First-principles data

According to MS2, Th3Si2 in P4/mbm has an a of 7.763 Å and a lattice parameter c of 4.118 Å. Experimentally, it has a = 7.841, c = 4.166 Å (tetragonal). At the RPBE level, galena (lead sulphide) in Fm-3m shows an a of 6.083 Å. As measured, PbS (Fm-3m) has a = 5.936 Å (cubic, 299 K).